[GGA-PBE] SnSiGe in Cm, +0.8% biaxial strain in the (100) plane: volume per atom = 27 Å^3/atom